Crystal  Symmetry  System  Method  Remark  Result
KNi2In9  P6/mmm  r2SCAN structure  LAK  -  ballistic conductance per unit area across the (0001) plane 0.376 ×10¹⁵ S/m²; ballistic conductance per unit area across the (10$\bar{1}$0) plane 0.271 ×10¹⁵ S/m²; ballistic conductance per unit area across the (11$\bar{2}$0) plane 0.269 ×10¹⁵ S/m²; ballistic conductance per unit area across the (10$\bar{1}$1) plane 0.359 ×10¹⁵ S/m²
Cu at the Ir/TiN coincidence phase boundary with (111) planes facing each other and N-terminated TiN  -  areal solute density 1/1.02 nm⁻², commensurate 16:13 surface cells, θ = 13.9°, ε(TiN) = 0.8%, 0.8%  r2SCAN meta-GGA  this method missed its lab check; an idealized interface, with no sites tried inside the TiN  Rice-Wang change in cleavage work per impurity atom (negative when embrittling), impurity left on the Ir side of the cleaved interface -1.09 eV; solute-induced change in work of separation, with the solute on the Ir side after fracture -0.17 J/m²
chlorinated m-HfO$_2$($\bar{1}$11), Cl areal density 9.2 × 10¹⁴ cm⁻²  -  reaction Hf* + 4 Cl* + 2 H(Me2amd)(g) → Hf vacancy + HfCl2(Me2amd)2(g) + 2 HCl(g) (Me2amd = N,N'-dimethylacetamidinate) at a top Hf atom (originally bonded to 4 O and 3 Cl), 1.31 nm² surface cell  ωB97M-V//r²SCAN+rVV10  r2SCAN+rVV10 missed its lab check on which materials etch; includes the strain of a crowded layer; may include a rearrangement of the surface  overall reaction energy per removed atom 1.71 eV
polar orthorhombic (Pca21) HfO2 with Y on 6.25% of the cation sites and compensating vacancies on 1.56% of the O sites  -  (111) film at +3% biaxial strain, one quasi-random Hf30Y2O63 cell  DFT-LDA  not checked against measurements  cell parameter a 5.251 Å; unit-cell dimension along the b axis 5.059 Å; lattice constant c 5.073 Å
Pt(111) with adsorbed CH$_3$N(CH)N  -  -  optB88-vdW//rev-vdW-DF2  the same calculation in rev-vdW-DF2 missed its lab check  ΔE$_f$ (vs. CH$_4$(g), NH$_3$(g), H$_2$(g)) 3.64 eV
michenerite (BiPdTe)  -  r²SCAN geometry  DFT (PBEsol)  without dispersion, so weakly bound layers or chains may lie too far apart  ballistic conductance per unit area across the (001) plane 0.380 ×10¹⁵ S/m²; ballistic conductance per unit area across the (110) plane 0.353 ×10¹⁵ S/m²; ballistic conductance per unit area across the (111) plane 0.355 ×10¹⁵ S/m²
amorphous InGaZnO$_4$ with a surface OH density of 6.9 nm⁻²  -  band of the O-H stretch of weakly hydrogen-bonded OH bonded to Ga (one mode per cell), cell area 1.2 nm²  DFT (PBEsol)  one small patch, and a learned potential made the glass  mean bond length ⟨r⟩ of the stretching bonds 0.985 Å
a-InGaZnO (In:Ga:Zn = 4:1:1)  -  O atom (bonded to 2 In and 2 Ga; 2.98 Å from the defect) at an O vacancy (charge 0; the missing O was bonded to 2 In and 2 Ga; nearest metals Ga at 1.5 Å, Ga at 1.7 Å, In at 2.3 Å, In at 2.4 Å and Ga at 3.4 Å)  r2SCAN meta-GGA  such values missed their lab check; a learned potential made the glass; the structure isn't a minimum in HSE06  oxygen-17 quadrupolar coupling C_Q -2.18 MHz; asymmetry parameter of the nuclear quadrupole interaction 0.65
a-InGaZnO (In:Ga:Zn = 2:1:1)  -  In atom (with a share of the trapped electrons; neighbours O at 2.12, 2.15, 2.18 and 2.29 Å; nearest metal Ga at 2.66 Å; 1.68 Å from the defect) at an O vacancy holding one H (charge -1; as H on metal; the missing O was bonded to 3 In and 1 Zn; nearest metals Ga at 1.6 Å, In at 1.7 Å, In at 2.4 Å, Zn at 3.0 Å and In at 3.6 Å)  LAK ΔSCF on r²SCAN geometries  not checked against measurements; a learned potential made the glass; metals trap two of the electrons, and in HSE06 such forms are almost never as stable as charge +1; without the cell's charged background, about 0.2 eV higher per unit of positive charge  In 3d BE shift vs. mean In BE of the defect-free film -0.51 eV
initially clean InP(110) with 4.1 adsorbed HCl molecules per nm²  -  removal of one surface atom as PCl3(g), 1.47 nm² surface cell  rev-vdW-DF2//r²SCAN+rVV10  not checked against measurements; an upper bound  ΔE$_{removal}$ at the most favorable site found, with any ligands drawn from the surface 4.85 eV
single Nb atom on freestanding 1H-phase TaS$_2$ monolayer with two S vacancies on opposite faces at nearest sites  -  -  r²SCAN+rVV10 on rev-vdW-DF2 geometries  not checked against measurements; noisy, as this method makes the sheet falsely magnetic  through-sheet diffusion barrier from where the atom lands 2.73 eV
diamond cubic silicon  -  pair made of a vacancy and a substitutional B impurity ($\mathrm{V_{Si}}$–$\mathrm{B_{Si}}$), charge 0, spin 1/2, about Cs symmetry, nucleus: Si with 4 Si at 2.34 to 2.38 Å, 5.94 Å from the atom with the most spin, mean of 2 alike  r²SCAN on HSE06 geometries  the isotropic part lacks core polarization  Si-29 contact hyperfine constant -21.6 MHz; ²⁹Si dipolar hyperfine coupling T (A∥ = a$_{iso}$ + 2T) -3.46 MHz
B1 titanium carbide  -  vanadium substituting for Ti  r2SCAN meta-GGA  not checked against measurements  defect relaxation volume -2.9 Å³; slope of the defect formation energy versus biaxial strain in the (001) plane (tensile positive) 71 meV/%; ∂E$_{form}$/∂ε for [100] uniaxial loading with free lateral relaxation, tensile strain positive 29 meV/%
gaseous ZnH(OtBu)⁺  -  doublet, cation of: (tert-butoxo)hydridozinc  ωB97X-D3(BJ)  -  r(Zn-H) (center to ligand) 1.505 Å; r(Zn-O) 1.906 Å; ∠H–Zn–O 179 °
a free-standing (001) film of 6 cation layers cut from β (C2/m) Ga2O3  -  indexed on a 12.2 × 3.0 × 5.8 Å cell, bare  r²SCAN+rVV10  not checked against measurements; the k-mesh can miss a band edge  ionisation energy I (mean of top and bottom faces) 8.35 eV; mean of the top- and bottom-surface EAs 6.46 eV; computed E$_g$ (counting any surface states) 1.89 eV
aqueous [Ti(SO3)(OH)2(H2O)2]  -  octahedral, singlet, ligand bound by 2 O; ligand, in any protonation state: sulfite  B3LYP-D4/C-PCM with 12 explicit outer waters  -  avg. d(Ti–O_ligand) 2.098 Å; mean bond length ⟨Ti–OH⟩ 1.788 Å; mean Ti–O(aqua) distance 2.126 Å; number of hydrogen bonds donated to outer-sphere water molecules 6; number of hydrogen bonds accepted from outer-sphere water molecules 6